## Zr3C2 (R-3m), (11-20) surface, 5.0 Å film
SevenNet-l3i5 (machine-learned potential) results
specific surface energy: 2.22 J m⁻²

## FeIr2Rh (100) (I4/mmm), 7.6 Å film
TM results
remark: doubtful: it includes the strain energy of another functional's geometry
specific surface energy: 3.30 J m⁻²

## TiMoC (110) (I41md), 6.0 Å film
BEEF-vdW results
remark: doubtful: it includes the strain energy of another functional's geometry
specific surface energy: 2.80 J m⁻²

## Mg3SSe2 (010) (Cc), 18.6 Å film
GGA-PBEsol results
specific surface energy: 0.56 J m⁻²

## K2CdSnS4 (I-42m), (001) surface, 10.1 Å film
r²SCAN results
specific surface energy: 0.87 J m⁻²

## NaSnF2Br (010) (P21/m), 6.1 Å film
LDA results
remark: doubtful: it includes the strain energy of another functional's geometry
specific surface energy: 0.32 J m⁻²

## PbSnO3 (lead metastannate) (R-3c), (11-20) surface, 5.8 Å film
PET-MAD-S 1.6 (machine-learned potential) results
specific surface energy: 0.49 J m⁻²

## VNiGa (P-6m2), (11-20) surface, 4.1 Å film
GGA-PBEsol results
specific surface energy: 2.02 J m⁻²

## Na2PtS2 (010) (Immm), 6.6 Å film
LDA results
remark: doubtful: it includes the strain energy of another functional's geometry
specific surface energy: 0.35 J m⁻²

## Y3PtIn5 (P-62m), (10-10) surface, 12.8 Å film
HSE results
remark: doubtful: it includes the strain energy of another functional's geometry
specific surface energy: 1.07 J m⁻²

## V2Ti2O7 (C2/m), (010) surface, 8.6 Å film
r²SCAN results
specific surface energy: 1.15 J m⁻²

## KBaBi (11-20) (P63/mmc), 12.1 Å film
r²SCAN results
specific surface energy: 0.43 J m⁻²

## LaAu2Zn2 (I4/mmm), (100) surface, 8.2 Å film
GGA-PBEsol results
specific surface energy: 1.16 J m⁻²

## YCu4Zn2 (I4/mmm), (100) surface, 6.4 Å film
HSE results
remark: doubtful: it includes the strain energy of another functional's geometry
specific surface energy: 1.35 J m⁻²

## Ti2VGe2 (100) (P4/mbm), 6.5 Å film
BEEF-vdW results
remark: doubtful: it includes the strain energy of another functional's geometry
specific surface energy: 2.21 J m⁻²

## BaPd2Au (10-10) (R-3m), 8.0 Å film
MACE-MPA-0 (machine-learned potential) results
specific surface energy: 0.84 J m⁻²

## CaFeO2Cl (100) (C2/m), 9.4 Å film
HSE results
remark: not the ground state; doubtful: it includes the strain energy of another functional's geometry
specific surface energy: 0.81 J m⁻²

## RhCu2 (0001) (P-3m1), 12.5 Å film
SevenNet-l3i5 (machine-learned potential) results
specific surface energy: 1.28 J m⁻²

## ScTi4In5 (P4/mmm), (110) surface, 8.5 Å film
r²SCAN results
specific surface energy: 1.13 J m⁻²

## Nb4ZnSnC2 (11-20) (P-6m2), 7.9 Å film
r²SCAN results
specific surface energy: 2.18 J m⁻²

## W4Mo4Cr (Fmmm), (010) surface, 4.7 Å film
GGA-PBEsol results
specific surface energy: 3.70 J m⁻²

## PtPd6Ag2 (100) (C2/m), 16.6 Å film
TM results
remark: doubtful: it includes the strain energy of another functional's geometry
specific surface energy: 1.92 J m⁻²

## GaAl3BAs5 (100) (Imm2), 3.9 Å film
HSE results
remark: doubtful: it includes the strain energy of another functional's geometry
specific surface energy: 0.60 J m⁻²

## Cu3Si (tricopper silicide) (Pm-3m), (111) surface, 10.4 Å film
r²SCAN results
specific surface energy: 1.21 J m⁻²